vdW-DF-cx gives GeSi2O6 (C222, orthorhombic) (uniaxial strain ε = -0.8% along [001]) an energy relative to the unstrained cell of 0.177 meV/atom and a uniaxial stress, positive in tension of -0.476 GPa.

SevenNet-0 (machine-learned potential) predicts that In2GaAs3 (Cc, monoclinic) has a formation energy of -0.26 eV/atom.

DFT (PBEsol) gives ordered Sn0.25Ge0.75 (C2/m, monoclinic) (remark: doubtful) a density of states within about 0.2 eV of the Fermi level of 0.058 states/eV per atom.

DFT (PBEsol) gives MnPO4 (Cmcm, orthorhombic) ((001) plane strained biaxially by +2%, remaining dimensions unchanged) (remark: doubtful: it includes the strain energy of another functional's geometry) an energy relative to the unstrained cell of 9.869 meV/atom.